Q: What does PET-OMAD-S (machine-learned potential) give for ordered Ti2Mo0.5W0.5Al3 (C2/m)?
A: The formation enthalpy is -0.31 eV atom⁻¹.